Calculated properties

Calculations on MnPt6Au (P4/mmm) with r²SCAN yield a sizes of spin moments (with spin-orbit coupling, Mn) of 4.03 μB.

With r²SCAN, we obtain for monoclinic Li$_{2}$MgNpSe$_{4}$ (#10) a sizes of spin moments (with spin-orbit coupling, Np) of 2.88 μB.

Calculations on monoclinic Tl$_{2}$AgPu$_{3}$O$_{12}$ (#12) with r²SCAN yield a sizes of spin moments (with spin-orbit coupling, Pu) of 0.95 μB and a net spin moment (with spin-orbit coupling) of 0.94 μB per formula unit.

With r²SCAN, we obtain for cubic BaOsO$_{3}$ (#221) a sizes of spin moments (with spin-orbit coupling, Os) of 0.71 μB.

Calculations on Na2BaOsO5 (Immm) with r²SCAN yield a sizes of spin moments (with spin-orbit coupling, Os) of 0.70 μB.

With r²SCAN, we obtain for orthorhombic La$_{2}$Mg$_{4}$CoIr (#38) a sizes of spin moments (with spin-orbit coupling, Co) of 1.62 μB.

Calculations on orthorhombic BiNpCl$_{2}$F$_{6}$ (#59) with r2SCAN+rVV10 yield a sizes of spin moments (with spin-orbit coupling, Np) of 1.64 μB.

With r2SCAN+rVV10, we obtain for rhombohedral Rb$_{4}$LaNp$_{3}$S$_{8}$ (#166) a sizes of spin moments (with spin-orbit coupling, Np) of 3.52 μB and a net spin moment (with spin-orbit coupling) of 11.63 μB per formula unit.

Calculations on orthorhombic BaCuCmTe$_{3}$ (#63) with r2SCAN+rVV10 yield a sizes of spin moments (with spin-orbit coupling, Cm) of 6.64 μB.

Calculations on monoclinic MnTaO$_{4}$ (#13) with r2SCAN+U yield a sizes of spin moments (with spin-orbit coupling, Mn) of 3.32 μB.

Calculations on tetragonal BaYBi (#139) with r2SCAN+rVV10 yield a sizes of spin moments (with spin-orbit coupling, Y) of 0.42 μB and a net spin moment (with spin-orbit coupling) of 1.05 μB per formula unit.

With r²SCAN, we obtain for monoclinic CrRh$_{2}$Te$_{4}$ (#12) a sizes of spin moments (with spin-orbit coupling, Cr) of 3.55 μB and a sizes of spin moments (with spin-orbit coupling, Rh) of 0.16 μB.